Simulation summary

| Compound | Case | Theory | Result |
|---|---|---|---|
| second transition state in the aqueous cleavage of the Si-Si bond of SiH2-Si on an edge of a ten-atom cage cut from silicon and capped with H, as on a (100) face (a cluster model of silicon) by F⁻ with NH4⁺ | 3 further explicit waters, etchant at 1 mol/L, its parts already together, associative path; at this point: Si-Si breaks | ωB97M-V/SMD//B3LYP-D4 | intrinsic atomic orbital charge on the central Si 0.92 e; intrinsic atomic orbital charge on the leaving Si -0.42 e |
| second intermediate in the aqueous cleavage of the Si-Ge bond of Si(GeH3)2(OH)-GeH3 (a cluster model of SiGe) by F⁻ with NH4⁺ | 3 further explicit waters, etchant at 1 mol/L, its parts already together, associative path; at this point: with the bond broken and a new group on the center | ωB97M-V/SMD//B3LYP-D4 | intrinsic atomic orbital charge on the central Si 1.17 e; intrinsic atomic orbital charge on the leaving Ge -0.36 e; Si-F Wiberg bond order (new bond) 0.59 |
| the second intermediate in the aqueous cleavage of the Si-Ge bond of Si(OH)3-GeH3 (a cluster model of SiGe) by OH⁻ with N(CH3)4⁺ | 3 further explicit waters, etchant at 1 mol/L, its parts already together, associative path; at this point: with the bond broken and a new group on the center | ωB97M-V/SMD//B3LYP-D4 | intrinsic atomic orbital charge on the central Si 1.94 e; intrinsic atomic orbital charge on the leaving Ge -0.40 e |
| second transition state in the aqueous cleavage of the Si-Ge bond of Si(OH)-Ge at a corner of a ten-atom cage cut from silicon and capped with H, as on a (111) face, with Si elsewhere (a cluster model of SiGe) by OH⁻ | 3 further explicit waters, etchant at 1 mol/L, direct path with no adduct; at this point: H transfer | ωB97M-V/SMD//B3LYP-D4 | intrinsic atomic orbital charge on the central Si 1.10 e; intrinsic atomic orbital charge on the leaving Ge -0.16 e |
| third transition state in the aqueous cleavage of the Si-Si bond of SiF2-Si on an edge of a ten-atom cage cut from silicon and capped with H, as on a (100) face (a cluster model of silicon) by HF with H3O⁺ | 3 further explicit waters, etchant at 1 mol/L, its parts already together, associative path; at this point: 2 H transfers | ωB97M-V/SMD//B3LYP-D4 | intrinsic atomic orbital charge on the central Si 1.70 e; intrinsic atomic orbital charge on the leaving Si -0.35 e |
| the third intermediate in the aqueous cleavage of the Si-Si bond of SiHF2-SiH3 (a cluster model of silicon) by HF2⁻ with NH4⁺ | 3 further explicit waters, etchant at 1 mol/L, its parts already together, associative path; at this point: with the bond broken and a new group on the center | ωB97M-V/SMD//B3LYP-D4 | intrinsic atomic orbital charge on the central Si 1.80 e; intrinsic atomic orbital charge on the leaving Si -0.25 e |
| second transition state in the aqueous cleavage of the Si-Si bond of SiF-Si at a corner of a ten-atom cage cut from silicon and capped with H, as on a (111) face (a cluster model of silicon) by NH2O⁻ | 3 further explicit waters, etchant at 1 mol/L, associative path; at this point: Si-O forms and Si-Si breaks | ωB97M-V/SMD//B3LYP-D4 | intrinsic atomic orbital charge on the central Si 1.08 e; intrinsic atomic orbital charge on the leaving Si -0.34 e; Si-O Wiberg bond order (forming bond) 0.05 |
| the third transition state in the aqueous cleavage of the Si-Ge bond of Si(GeH3)3-GeH3 (a cluster model of SiGe) by OH⁻ with N(CH3)4⁺ | 3 further explicit waters, etchant at 1 mol/L, its parts already together, associative path; at this point: H transfer | ωB97M-V/SMD//B3LYP-D4 | intrinsic atomic orbital charge on the central Si 0.63 e; intrinsic atomic orbital charge on the leaving Ge -0.12 e |